First-principles data

Crystal; System; Functional; Remark; Result
bare Co(0001) surface; "S atom (in C4H9S; bonded to C, and to 3 Co of the surface) of reacted BuSH (split into C4H9S (on Co) and H (on Co)), at a coverage of 1.19/nm²"; r²SCAN+rVV10; other products may be lower; "bonded S–C distance 1.86 angstrom; shortest S–Co_surf bond distance 2.18 angstrom; d_max(S–Co_surf) 2.30 angstrom; vertical position with respect to the top non-H surface atom prior to adsorption 1.8 angstrom"
bare GaN(10-10); "S atom (in C2H5S; bonded to C, and to Ga of the surface) of reacted EtSH (split into C2H5S (on Ga) and H (on N)), coverage 1.01 per nm²"; r²SCAN+rVV10; other products may be lower; "bonded S–C distance 1.83 angstrom; adsorbate–surface S–Ga bond length 2.23 angstrom; vertical position with respect to the top non-H surface atom prior to adsorption 2.3 angstrom"
bare Rh(111); S atom (bonded to C, and to Rh of the surface) of intact adsorbed COS, coverage 1.01 per nm²; r²SCAN+rVV10; at best metastable, as a reacted form is lower; "bonded S–C distance 1.59 angstrom; adsorbate–surface S–Rh bond length 2.31 angstrom; vertical position with respect to the top non-H surface atom prior to adsorption 2.4 angstrom"
bare Ru(0001) surface; "S atom (in C4H9S; bonded to C, and to 3 Ru of the surface) of reacted BuSH (split into C4H9S (on Ru) and H (on Ru)), at a coverage of 0.99/nm²"; r²SCAN+rVV10; other products may be lower; "bonded S–C distance 1.84 angstrom; shortest S–Ru_surf bond distance 2.28 angstrom; d_max(S–Ru_surf) 2.31 angstrom; vertical position with respect to the top non-H surface atom prior to adsorption 1.7 angstrom"
adsorbate-free (111) surface of CoSi2 with Si/Co/Si as its top three atomic layers; S atom (bonded to 2 C, and to Co of the surface) of intact adsorbed thiophene, at a coverage of 0.91/nm²; r²SCAN+rVV10; -; "bonded S–C distance 1.84 angstrom; adsorbate–surface S–Co bond length 2.23 angstrom; vertical position with respect to the top non-H surface atom prior to adsorption 1.7 angstrom"